Compound	Symmetry	System	Method	Remark	Result
interstitial H near the interface of SiO2 on the polar faces of GaN	-	1.6 Å into the amorphous SiO2 from interface 1, the Ga face, (0001), of GaN against SiO2, bonded to 1 O at charge +1, bonded to 1 Ga at charge -1, Fermi level at the VBM of GaN, against H2 molecules	HISS	one site in one model; the H stays a proton, with its electrons on the stack's own atoms; not checked against measurements	defect formation energy in charge state 0 0.54 eV
Si(100)-(2×1):H (one H per dimer atom)	-	reaction Si-H* + MgCp2 → Si-C5H5* + MgH(C5H5) (ligand's swap with surface hydrogen), cell area 1.18 nm²	transition-state theory on r2SCAN+rVV10	not checked against measurements	log_10 k(100 °C) for barrier crossing by the adsorbed reactant (k in s⁻¹) -8.5; log_10 k(200 °C) for barrier crossing by the adsorbed reactant (k in s⁻¹) -4.0; log_10 k(300 °C) for barrier crossing by the adsorbed reactant (k in s⁻¹) -1.0; log_10 k(400 °C) for barrier crossing by the adsorbed reactant (k in s⁻¹) 1.0
hexagonal La2O3	P-3m1, #164	chromium atom occupying a lanthanum lattice site (Cr_La), charge -2, spin 5/2, about C1 symmetry, nucleus: O with 1 Cr at 2.03 Å and 3 La at 2.35 to 2.43 Å, 2.03 Å from the atom with the most spin, mean of 2 alike	DD-PBE0 on HSE06 geometries	this charge is never the stable one; the ground state is unsure	isotropic part of the ¹⁷O hyperfine tensor 0.98 MHz; ¹⁷O anisotropic hfi parameter (A∥ − a)/2 1.11 MHz; nuclear quadrupole coupling constant of ¹⁷O -1.49 MHz; site spin magnetisation (Voronoi-cell integration) 0.078 electrons
amorphous indium-gallium oxide (1:1 In:Ga)	-	In atom (bonded to 5 O; 3.79 Å from the defect) at interstitial H (charge -1; as H on metal; nearest metals Ga at 1.5 Å, Ga at 1.7 Å, Ga at 2.9 Å, In at 3.0 Å and In at 3.3 Å)	DFT (r2SCAN)	not checked against measurements; a learned potential made the glass; usually not the lowest form at this charge; without the cell's charged background, about 0.2 eV higher per unit of positive charge; with the core hole its sign may differ	initial-state In 1s core-level binding energy shift relative to the In average in the defect-free film 0.36 eV; In 1s BE shift (initial state only, same atom, defective minus pristine) -0.01 eV
NbSi2	P6_222, #180	silver atom occupying a silicon lattice site (Ag_Si)	DFT (r2SCAN)	-	q_Bader(Ag) -0.50 e; local magnetic moment on Ag 0 Bohr magnetons; relaxation volume ΔV_rel 7.0 Å³; nearest Ag–Si separation 2.59 Å; nearest Ag–Nb separation 2.72 Å
Ru substituting for Si at the (113) twin boundary in C54 TiSi2	-	substituting on the most open Si site, one solute atom per 0.72 nm², with a the shortest axis and c the longest	DFT (r2SCAN)	not checked against measurements	solute binding energy relative to a substitutional site in bulk TiSi2, negative if bound -1.75 eV
the reaction Al(CH3CH(CH2)CH3)2(hfac)* → Al(CH3CH(CH2)CH3)(hfac)* + CH3CH(CH2)CH3* on Al/Cu-terminated θ-CuAl2(101)	-	hfac: hexafluoroacetylacetonate	optB88-vdW//rev-vdW-DF2	the same calculation in rev-vdW-DF2 missed its lab check; the barrier may be far too high, as the top wasn't joined to the reactant; no saddle, as the path falls straight to the products; further bonds break past the saddle	highest energy on the proposed pathway, relative to the vapour-phase reactant -1.78 eV
elementary step Cu(CH3NC(CH3)NCH2)* -> Cu* + CH3NC(CH3)NCH2* over Al/Cu-terminated η2-CuAl(001), axis setting b < c < a	-	-	optB88-vdW//rev-vdW-DF2	the same calculation in rev-vdW-DF2 missed its lab check	forward barrier Ea,fwd, referenced to the adsorbed reactant 0.54 eV
β-Si3N4(0001) bearing 6.0 NH2 groups and 6.0 NH groups per nm²	-	reaction Ni(CO)4 → Ni(CO)3* + CO (neutral ligand's displacement), 1.50 nm² supercell	r2SCAN+rVV10	not checked against measurements	activation energy from the adsorbed state 1.18 eV; ETS relative to separated reactants 0.76 eV; activation energy of the reverse reaction starting from the adsorbed products 0.40 eV; overall energy barrier including desorption (largest rise from any state to a later one) 1.18 eV
hydroxylated α-Al2O3(0001) slab bearing 15.3 bridging OH per square nanometer of surface	-	band of the bend of OH bonded to two Al (the higher in wavenumber of 2 such; 2 modes per cell) at the reacting site before the step O-SiMe3* + TiCl4 → O-TiCl3* + SiMe3Cl (earlier: SiMe3(NMe2) binds at O-H and loses NMe2 as HNMe2), 1.4 nm² surface cell	r2SCAN+rVV10	not checked against measurements	absolute IR intensity A per cell (E-field perpendicular to the surface) 99 km/mol
HfZrO4	Pc, #7	tantalum-scandium pair (Ta_Hf–Sc_Hf), polar orthorhombic phase, Hf and Zr in alternate (001) planes, charge +1, spin 1/2, about C1 symmetry, nucleus: Zr with 7 O at 2.02 to 2.27 Å, 2.27 Å from the atom with the most spin	PBEsol on HSE06 geometries	-	e²qQ/h (⁹¹Zr) -29.7 MHz; site spin magnetisation (Voronoi-cell integration) -0.007 electrons
low-cristobalite SiO2 (101) facet terminated by single silanols at 4.9/nm²	-	I atom (in I2Sb; bonded to Sb; one of 2 alike) of the adsorbed product of the step O-H* + SbI3 → O-SbI2* + HI, at a coverage of 0.61/nm²	r2SCAN ΔSCF on r2SCAN+rVV10 geometries	not checked against measurements; the product may have lower forms; less sure, as electrons probably drifted into a level that the hole pulls down	I 3d5/2 core-electron binding energy shift (ΔCEBE) relative to I bound to Sb in an isolated SbI3 molecule -0.70 eV; final-state contribution to the I 3d5/2 core-level shift relative to I bonded to Sb in gas-phase SbI3 -0.45 eV